Simulation summary

Calculations on a sheet of C (+2% uniaxial strain in its plane, at right angles to a shortest lattice vector, other dimensions held) with DFT (PBE) (remark: without LO-TO splitting) yield a top zone-centre optical mode of 1513 cm-1. With r2SCAN meta-GGA, we obtain for calcite-type AlBO₃ a hole conductivity effective mass (directional harmonic mean) of 1.287 m_0. With MACE-MPA-0 (machine-learned potential), we obtain for rubidium calcium indium phosphide (RbCaInP₂) (P4̄m2) (-2.4% biaxial strain parallel to (001)) a strain energy of 6.085 meV/atom and an avg. in-plane stress (+ = tension) of -1.271 GPa. Calculations on tin silicide (SnSi₂) (P3m1) with HSE06 hybrid DFT yield a calculated minimum direct band gap of 0.552 eV. With DFT (PBEsol), we obtain for Ga2CS (P3m1) (remark: without LO-TO splitting) a top zone-centre optical mode of 638 cm-1. With DFT (PBEsol), we obtain for silver thallium selenide (Ag₂TlSe₂) (I4/mmm) a density of states within about 0.2 eV of the Fermi energy of 0.665 states/eV per atom. With DFT (PBEsol), we obtain for wurtzite-derived ZnSiN₂ ([001] axis strained uniaxially by -1%) a calculated Eg of 3.41 eV. Calculations on HfZrTi2N4 (R3m) (+1% biaxial strain in the (0001) plane) with DFT (PBE) yield a density of states within about 0.2 eV of the Fermi energy of 0.360 states/eV per atom, a strain energy of 3.007 meV/atom and an avg. in-plane stress (+ = tension) of 4.576 GPa.